Computed values

BaSrGa₂Ge₂ (P6₃/mmc); r2SCAN; perceptual lightness L*: 71; CIE 1976 a* coordinate: -2; CIELAB b* (+ yellow, − blue): 5; C* (CIELAB color): 5